Simulation summary

1. MFM capacitor at 0 V (ferroelectric: Pca21 Hf0.5Zr0.5O2 (111), both electrodes: Pt (111)), 6 cation planes thick, ordered alloy, fcc Pt strained to fit the film, abrupt single-domain model, polarization counted from cubic fluorite, with 1 O added for each outermost cation at its top interface, polarized away from the top interface, planes counted from the interface that the polarization points away from: r2SCAN+rVV10 (remark: not checked against measurements; an electrode reconstructed) out-of-plane polar cation–anion displacement in cation layer 1 0.11 Å, out-of-plane polar cation–anion displacement in cation layer 2 0.14 Å, out-of-plane polar cation–anion displacement in cation layer 3 0.14 Å, out-of-plane polar cation–anion displacement in cation layer 4 0.14 Å, out-of-plane polar cation–anion displacement in cation layer 5 0.14 Å, out-of-plane polar cation–anion displacement in cation layer 6 0.20 Å
2. WZ Al0.86Sc0.14N(0001) between Mo-terminated MoN(0001) plates with no voltage across them, 8 cation layers, chemically ordered alloy with zigzag chains of the minority cation, NiAs-structured MoN strained to fit the film, sharp single-domain model, layers numbered in the direction of the polarization: r2SCAN+rVV10 (remark: not checked against measurements) out-of-plane polar cation–anion displacement in cation layer 1 0.58 Å, out-of-plane polar cation–anion displacement in cation layer 2 0.56 Å, out-of-plane polar cation–anion displacement in cation layer 3 0.57 Å, out-of-plane polar cation–anion displacement in cation layer 4 0.57 Å, out-of-plane polar cation–anion displacement in cation layer 5 0.57 Å, out-of-plane polar cation–anion displacement in cation layer 6 0.57 Å
3. ferroelectric t-PbTiO3(001) (P4mm) between (001)-oriented rhodium plates with no voltage across them, 16 cation planes thick, ending in TiO2 below and PbO above, fcc Rh strained to fit the film, abrupt single-domain model, polarized away from the top interface, planes counted from the interface that the polarization points away from: r2SCAN+rVV10 (remark: not checked against measurements) out-of-plane polar cation–anion displacement in cation layer 1 0.38 Å, out-of-plane polar cation–anion displacement in cation layer 2 0.20 Å, out-of-plane polar cation–anion displacement in cation layer 3 0.31 Å, out-of-plane polar cation–anion displacement in cation layer 4 0.23 Å, out-of-plane polar cation–anion displacement in cation layer 5 0.30 Å, out-of-plane polar cation–anion displacement in cation layer 6 0.24 Å
4. shorted capacitor of wurtzite Al0.67Sc0.33N (0001) on Mo(110) and under Ti-ended TiN(111), 8 cation planes thick, ordered alloy with zigzag chains of the rarer cation, bcc Mo and rock-salt TiN strained to fit the film, abrupt single-domain model, polarized away from the top interface, planes counted from the interface that the polarization points away from: r2SCAN+rVV10 (remark: not checked against measurements; the top electrode is strained by up to 5.6%) out-of-plane polar cation–anion displacement in cation layer 1 0.62 Å, out-of-plane polar cation–anion displacement in cation layer 2 0.52 Å, out-of-plane polar cation–anion displacement in cation layer 3 0.53 Å, out-of-plane polar cation–anion displacement in cation layer 4 0.53 Å, out-of-plane polar cation–anion displacement in cation layer 5 0.53 Å, out-of-plane polar cation–anion displacement in cation layer 6 0.53 Å
5. MFM capacitor at 0 V (ferroelectric: Pca21 HfO2 (111), both electrodes: V (111)), film 6 cation planes thick, V (bcc) strained to fit the film, abrupt monodomain interfaces, cubic-fluorite reference for polarization, planes numbered starting from the interface P leaves: r2SCAN+rVV10 (remark: not checked against measurements; an electrode reconstructed) out-of-plane polar cation–anion displacement in cation layer 1 0.17 Å, out-of-plane polar cation–anion displacement in cation layer 2 0.18 Å, out-of-plane polar cation–anion displacement in cation layer 3 0.18 Å, out-of-plane polar cation–anion displacement in cation layer 4 0.18 Å, out-of-plane polar cation–anion displacement in cation layer 5 0.17 Å, out-of-plane polar cation–anion displacement in cation layer 6 0.18 Å
6. zero-bias junction of w-AlN(0001) with Ti-terminated TiN(111) on both sides, 8 cation planes thick, rock-salt TiN strained to fit the film, abrupt single-domain model, with 1/3 N added for each outermost cation at its top interface, polarized away from the top interface, planes counted from the interface that the polarization points away from: r2SCAN+rVV10 (remark: not checked against measurements) out-of-plane polar cation–anion displacement in cation layer 1 0.54 Å, out-of-plane polar cation–anion displacement in cation layer 2 0.59 Å, out-of-plane polar cation–anion displacement in cation layer 3 0.58 Å, out-of-plane polar cation–anion displacement in cation layer 4 0.58 Å, out-of-plane polar cation–anion displacement in cation layer 5 0.58 Å, out-of-plane polar cation–anion displacement in cation layer 6 0.58 Å
7. WZ Ga0.67Sc0.33N(0001) between B-terminated TiB2(0001) plates with no voltage across them, 8 cation planes thick, ordered alloy with zigzag chains of the rarer cation, AlB2-type TiB2 strained to fit the film, single domain, planes counted from the interface that the polarization points away from: r2SCAN+rVV10 (remark: not checked against measurements; the electrode is strained by up to 5.3%; an electrode reconstructed; an interface reacted) out-of-plane polar cation–anion displacement in cation layer 1 1.27 Å, out-of-plane polar cation–anion displacement in cation layer 2 0.59 Å, out-of-plane polar cation–anion displacement in cation layer 3 0.61 Å, out-of-plane polar cation–anion displacement in cation layer 4 0.61 Å, out-of-plane polar cation–anion displacement in cation layer 5 0.60 Å, out-of-plane polar cation–anion displacement in cation layer 6 0.60 Å
8. zero-bias junction of w-Al0.86B0.14N(0001) with Si-terminated CoSi2(111) on both sides, 8 cation planes thick, ordered alloy with zigzag chains of the rarer cation, fluorite-type CoSi2 strained to fit the film, abrupt single-domain model, planes counted from the interface that the polarization points away from: r2SCAN+rVV10 (remark: not checked against measurements; the electrode is strained by up to 7.1%; an electrode reconstructed) out-of-plane polar cation–anion displacement in cation layer 1 0.54 Å, out-of-plane polar cation–anion displacement in cation layer 2 0.56 Å, out-of-plane polar cation–anion displacement in cation layer 3 0.56 Å, out-of-plane polar cation–anion displacement in cation layer 4 0.56 Å, out-of-plane polar cation–anion displacement in cation layer 5 0.56 Å, out-of-plane polar cation–anion displacement in cation layer 6 0.56 Å
9. short-circuited Pt(111)/wurtzite Al0.67Sc0.33N(0001)/Pt(111) capacitor, 8 cation planes thick, ordered alloy with zigzag chains of the rarer cation, fcc Pt strained to fit the film, abrupt single-domain model, with Ta in place of the metal of the electrode's first plane at its top interface, polarized toward the top interface, planes counted from the interface that the polarization points away from: r2SCAN+rVV10 (remark: not checked against measurements; an electrode reconstructed) out-of-plane polar cation–anion displacement in cation layer 1 0.43 Å, out-of-plane polar cation–anion displacement in cation layer 2 0.51 Å, out-of-plane polar cation–anion displacement in cation layer 3 0.50 Å, out-of-plane polar cation–anion displacement in cation layer 4 0.50 Å, out-of-plane polar cation–anion displacement in cation layer 5 0.50 Å, out-of-plane polar cation–anion displacement in cation layer 6 0.50 Å
10. MFM capacitor at 0 V (ferroelectric: Pca21 HfO2 (111), both electrodes: Ni (111)), 6-cation-plane film, A1 (fcc) Ni strained to the film's in-plane lattice, idealized abrupt single-domain geometry, P with respect to fluorite Fm-3m, layer index increasing along P: r2SCAN+rVV10 (remark: not checked against measurements) out-of-plane polar cation–anion displacement in cation layer 1 0.15 Å, out-of-plane polar cation–anion displacement in cation layer 2 0.17 Å, out-of-plane polar cation–anion displacement in cation layer 3 0.17 Å, out-of-plane polar cation–anion displacement in cation layer 4 0.17 Å, out-of-plane polar cation–anion displacement in cation layer 5 0.17 Å, out-of-plane polar cation–anion displacement in cation layer 6 0.21 Å
11. ferroelectric t-PbTiO3(001) (P4mm) between (001)-oriented aluminum plates with no voltage across them, 16 cation layers, TiO2 below, PbO above, fcc Al lattice-matched to the film, abrupt interfaces, monodomain, polarization oriented toward the top interface, numbering from the bottom interface (P points away from it): r2SCAN+rVV10 (remark: not checked against measurements) out-of-plane polar cation–anion displacement in cation layer 1 0.46 Å, out-of-plane polar cation–anion displacement in cation layer 2 0.56 Å, out-of-plane polar cation–anion displacement in cation layer 3 0.39 Å, out-of-plane polar cation–anion displacement in cation layer 4 0.54 Å, out-of-plane polar cation–anion displacement in cation layer 5 0.37 Å, out-of-plane polar cation–anion displacement in cation layer 6 0.53 Å
12. short-circuited metal/ferroelectric/metal stack of wurtzite Al0.67Sc0.33N (0001) on Pt(111), topped by W(110), 8 cation planes thick, ordered alloy with zigzag chains of the rarer cation, fcc Pt and bcc W strained to fit the film, abrupt single-domain model, polarized away from the top interface, planes counted from the interface that the polarization points away from: r2SCAN+rVV10 (remark: not checked against measurements; an electrode reconstructed) out-of-plane polar cation–anion displacement in cation layer 1 0.56 Å, out-of-plane polar cation–anion displacement in cation layer 2 0.54 Å, out-of-plane polar cation–anion displacement in cation layer 3 0.54 Å, out-of-plane polar cation–anion displacement in cation layer 4 0.54 Å, out-of-plane polar cation–anion displacement in cation layer 5 0.54 Å, out-of-plane polar cation–anion displacement in cation layer 6 0.54 Å
13. short-circuited Cu(111)/wurtzite Al0.86B0.14N(0001)/Cu(111) capacitor, 8 cation layers, cation-ordered alloy with the minority species in zigzag chains, face-centered cubic Cu strained into lattice match with the film, sharp-interface monodomain model, layers indexed from the interface at the tail of P: r2SCAN+rVV10 (remark: not checked against measurements; the electrode is strained by up to 6.1%) out-of-plane polar cation–anion displacement in cation layer 1 0.54 Å, out-of-plane polar cation–anion displacement in cation layer 2 0.55 Å, out-of-plane polar cation–anion displacement in cation layer 3 0.55 Å, out-of-plane polar cation–anion displacement in cation layer 4 0.55 Å, out-of-plane polar cation–anion displacement in cation layer 5 0.55 Å, out-of-plane polar cation–anion displacement in cation layer 6 0.55 Å
14. zero-bias junction of w-Al0.67Sc0.33N(0001) with Ti-terminated TiN(111) on both sides, 8 cation planes thick, ordered alloy with zigzag chains of the rarer cation, rock-salt TiN strained to fit the film, single domain, with 1/3 F added for each outermost cation at its top interface, polarized away from the top interface, planes counted from the interface that the polarization points away from: r2SCAN+rVV10 (remark: not checked against measurements; the electrode is strained by up to 5.6%; an interface reacted) out-of-plane polar cation–anion displacement in cation layer 1 1.15 Å, out-of-plane polar cation–anion displacement in cation layer 2 0.60 Å, out-of-plane polar cation–anion displacement in cation layer 3 0.53 Å, out-of-plane polar cation–anion displacement in cation layer 4 0.54 Å, out-of-plane polar cation–anion displacement in cation layer 5 0.55 Å, out-of-plane polar cation–anion displacement in cation layer 6 0.54 Å
15. zero-bias junction of w-ZnO(0001) with Ti-terminated TiN(111) on both sides, 8 cation planes thick, rock-salt TiN strained to fit the film, single domain, planes counted from the interface that the polarization points away from: r2SCAN+rVV10 (remark: not checked against measurements; an interface reacted) out-of-plane polar cation–anion displacement in cation layer 1 1.12 Å, out-of-plane polar cation–anion displacement in cation layer 2 0.72 Å, out-of-plane polar cation–anion displacement in cation layer 3 0.66 Å, out-of-plane polar cation–anion displacement in cation layer 4 0.64 Å, out-of-plane polar cation–anion displacement in cation layer 5 0.63 Å, out-of-plane polar cation–anion displacement in cation layer 6 0.62 Å
16. short-circuited W(110)/wurtzite Al0.67Sc0.33N(0001)/W(110) capacitor, 8 cation planes thick, ordered alloy with zigzag chains of the rarer cation, bcc W strained to fit the film, abrupt single-domain model, polarized from bottom to top, with one N moved from the film's outermost layer into the electrode at the top interface, one per 83 Å², neutral cell, planes counted from the interface that the polarization points away from: r2SCAN+rVV10 (remark: not checked against measurements) out-of-plane polar cation–anion displacement in cation layer 1 0.53 Å, out-of-plane polar cation–anion displacement in cation layer 2 0.51 Å, out-of-plane polar cation–anion displacement in cation layer 3 0.51 Å, out-of-plane polar cation–anion displacement in cation layer 4 0.51 Å, out-of-plane polar cation–anion displacement in cation layer 5 0.51 Å, out-of-plane polar cation–anion displacement in cation layer 6 0.51 Å